DFT results

crystal  case  functional  remark  result
am-HfO2 with a surface F concentration of 6.7 at./nm²  surface Hf atom (bonded to 3 O and 3 F, and to O of the adsorbate; 2.7 Å below the adsorbate-free surface's top heavy atom) beside intact adsorbed iPrOH, at a coverage of 0.84/nm²  r²SCAN on r²SCAN+rVV10 geometries  one small patch, and a learned potential made the glass; the surface is metastable, as it has a lower form; a bond of the surface opens  initial-state Bader charge of Hf (no core hole) 2.70 e; Bader charge of Hf with the core hole (hole charge included) 2.87 e
elementary step MoI4* → MoI3* + I* on Si-covered Mo(110) with 10.7 preadsorbed Si atoms per nm²  lateral cell area: 1.12 nm²  harmonic transition-state theory on optB88-vdW//rev-vdW-DF2  the same calculation in rev-vdW-DF2 missed its lab check on clean surfaces' barriers; may be too fast, as any rise to the separated fragments isn't counted  log₁₀ of the surface reaction probability per collision from the gas phase at 300 °C 0.0